DFT results

| formula | space group | functional | remark | formation energy [eV per atom] | expt. |
|---|---|---|---|---|---|
| CsMgCuSe₂ | No. 67 | LDA | doubtful: it includes the strain energy of another functional's geometry | -0.92 | - |
| CdGa₄Bi₄S | No. 160 | r2SCAN | - | -0.16 | - |
| In3SeS | P2/m | r²SCAN+SOC | - | -0.49 | - |
| Cs₂TaSBr₅ | No. 107 | PBEsol | - | -1.49 | - |
| CaAg2Au3 | R3m | r2SCAN | - | -0.39 | - |
| Hf₂SnS₃Te₃ | No. 156 | rVV10 | - | -0.86 | - |
| indium niobate (InNbO₄) | No. 119 | SCAN+rVV10 | - | -2.50 | - |
| LiTi2IO6 | R3 | RPA@r²SCAN | - | -2.11 | - |
| BaMoO4 | P21/m | r2SCAN | - | -2.71 | BaMoO4 (I41/a): formation enthalpy -370 kcal/mol, or -2.67 eV/atom (298 K) |
| InGa₂P₃ | No. 25 | r2SCAN | - | -0.45 | - |
| Sr₃PbO₄ | No. 38 | r²SCAN+rVV10 | - | -2.60 | - |
| Rb2CaBr2I2 | I4/mmm | PBEsol | - | -1.89 | - |